{"formula": "Ge3Si", "sg": "P-3m1", "case": "+1.6% uniaxial strain along [0001], other dimensions held", "xc": "PET-OMAD-S (machine-learned potential)", "energy relative to the unstrained cell [meV/atom]": 2.594, "uniaxial stress, positive in tension [GPa]": 2.289}
{"formula": "V2TaNbO8", "sg": "C222", "case": "-1.5% biaxial strain in the (001) plane", "xc": "SevenNet-0 (machine-learned potential)", "energy relative to the unstrained cell [meV/atom]": 2.693, "mean in-plane stress, positive in tension [GPa]": -2.241}
{"formula": "CdHgSTe", "sg": "Pmm2", "case": "+2% biaxial strain in the (001) plane, other dimensions held", "xc": "DFT (r2SCAN)", "energy relative to the unstrained cell [meV/atom]": 6.933, "mean in-plane stress, positive in tension [GPa]": 1.893}
{"formula": "cadmium sulfide", "sg": "P63mc", "case": "+1.5% biaxial strain in the (10-10) plane, other dimensions held", "xc": "PET-MAD-S 1.6+D3(BJ) (machine-learned potential)", "energy relative to the unstrained cell [meV/atom]": 4.617, "mean in-plane stress, positive in tension [GPa]": 1.923}
{"formula": "WMoS4", "case": "sheet, +2% biaxial strain in its plane", "xc": "DFT (PBE)", "energy relative to the unstrained cell [meV/atom]": 11.46, "mean in-plane stress, positive in tension [N/m]": 3.139}
{"formula": "rock-salt PbSe", "sg": "Fm-3m", "case": "+3% uniaxial strain along [110], other dimensions held", "xc": "GFN1-xTB (tight binding)", "energy relative to the unstrained cell [meV/atom]": 11.47, "uniaxial stress, positive in tension [GPa]": 4.597}
{"formula": "InAlN2", "sg": "P3m1", "case": "+1% uniaxial strain along [0001], other dimensions held", "xc": "DFT (PBEsol)", "energy relative to the unstrained cell [meV/atom]": 1.236, "uniaxial stress, positive in tension [GPa]": 3.284}
{"formula": "HfTi3Si2Ge2", "sg": "Pm", "case": "+2% uniaxial strain along [100], other dimensions held", "xc": "PET-OMAD-S (machine-learned potential)", "energy relative to the unstrained cell [meV/atom]": 5.157, "uniaxial stress, positive in tension [GPa]": 5.122}